Calculated properties

transition-state theory on HSE06-D3(BJ)//r²SCAN+rVV10 gives the reaction [C11H19O2]* + Ru(EtCp)2 → EtCp* + [C11H19O2]Ru(EtCp) (Ru(EtCp)2 = bis(ethylcyclopentadienyl)ruthenium) at a full inhibitor layer of 2,2,6,6-tetramethyl-3,5-heptanedione (enol) (bound by Hthd + NH2* → C11H19O2* + NH3; 1.7 per nm²), less one molecule per cell, on amorphous Si3N4 with 4.3 NH2 and 4.3 NH per nm² (1.16 nm² cell, gas at 10 Pa) (remark: not checked against measurements; crowded by its periodic images; from a constrained structure, not a true saddle; its edge-sharing tetrahedra may be unusually reactive; one patch of a glass that a learned potential made; the final products' energy is unknown; the reference layer relaxed to a lower form; the slab has a lower form; with estimated vibrations) a log10 of the site-normalized net reaction rate in s⁻¹ at 150 °C, with competing channels neglected of -81.2, a log10 of the site-normalized net reaction rate in s⁻¹ at 250 °C, with competing channels neglected of -65.9 and a log10 of the site-normalized net reaction rate in s⁻¹ at 350 °C, with competing channels neglected of -55.6. r²SCAN+rVV10//rev-vdW-DF2 gives an adlayer of (CH3)3CN on N-terminated ε-TaN(10-11) (1.12 nm² cell) (remark: not checked against measurements; a forced packing, past saturation) an E_f/adsorbate (mean) at 4.5 per nm², gas references CH4, NH3 and H2 of 2.39 eV.